Computed values

We ran r²SCAN+rVV10 on a monolayer of SnTe isostructural with SnS (at +2% biaxial strain, in a form that is relaxed from a start with the two planes slid opposite ways, and the metals close together between the chalcogens, on the polar form's lattice) (remark: not checked against measurements) and found that its energy relative to the polar form is 161.69 meV per 4-atom cell. We ran DFT-r2SCAN on an SnS-type monolayer of PbGeSe2 (Ge and Se above, Pb and Se below) (in a form with no polar shift, on its own relaxed lattice) (remark: not checked against measurements) and found that its energy relative to the polar form is 159.50 meV per 4-atom cell. When a monolayer of GeSe isostructural with SnS (at +2% strain along the armchair axis with the other axis held, in a form that is relaxed from a start with the two planes slid opposite ways, and the metals close together between the chalcogens, on the polar form's lattice) is calculated with DFT (LDA) (remark: not checked against measurements), the energy relative to the polar form is 103.59 meV per 4-atom cell. We ran HSE06 on r²SCAN+rVV10 geometries on a SnS-type SnGeSeTe monolayer with Ge and Se on top and Sn and Te on the bottom (with the ferroelectric distortion removed, ferroelectric-phase lattice kept) (remark: not checked against measurements) and found that its energy relative to the polar form is 437.54 meV per 4-atom cell. We ran HSE06 on r²SCAN+rVV10 geometries on a SnS-type PbSnSSe monolayer with Sn and S on top and Pb and Se on the bottom (with the ferroelectric distortion removed, ferroelectric-phase lattice kept) (remark: not checked against measurements) and found that its energy relative to the polar form is 101.71 meV per 4-atom cell.